Computed values

MgZnSn2P4O16 (C2/m), +3% biaxial strain in the (001) plane by r2SCAN → mean electron mass 0.49 m_e
hexagonal Cu3Sn intermetallic (P63/mmc) by LDA → calculated band gap 0.00 eV; vs expt.: Cu3Sn (phase not stated): band gap 0 eV (a metal, no gap)
orthorhombic Al2 Co1 O8 Te1 (Cmmm) by SevenNet-l3i5 (machine-learned potential) → shear modulus (Hill average) 80.32 GPa, Young's modulus (Hill average) 208.3 GPa, Poisson's ratio (Hill average) 0.297, longitudinal speed of sound in a polycrystal 7.386 km/s, transverse speed of sound in a polycrystal 3.971 km/s, elastic Debye temperature 612.5 K
tetragonal zirconium nickel silicide ZrNi2Si2 (I4/mmm), +2% biaxial strain parallel to (100) by rMS-RPBEl → density of states within about 0.2 eV of the Fermi level 0.602 states/eV per atom